First-principles data

## AgFeInF6 (P321)
PBE+U results
net magnetic moment: 0.4 μB per atom

## KMgNiO6I (P312), +3.6% (0001) biaxial strain, out-of-plane dimension fixed
HSEsol results
net magnetic moment: 0.2 μB per atom

## FeCoO2 (P3m1)
vdW-DF-C09 results
net magnetic moment: 1.7 μB per atom

## LiCrO2 (C2/m)
SCAN results
net magnetic moment: 0.0 μB per atom

## MnMoN2 (P-6m2), (11-20) plane strained biaxially by +1%
PBEsol results
net magnetic moment: 0.0 μB per atom

## ilmenite-type MnSnO3 (R-3), at 3 GPa
PBEsol results
net magnetic moment: 0.0 μB per atom

## Pb2FeTaO6 (P4/mmm), on the lattice of Ba2FeTaO6
HSE06 results
net magnetic moment: 0.5 μB per atom

## Mn2Cd2N (Cmmm)
PBEsol results
net magnetic moment: 0.0 μB per atom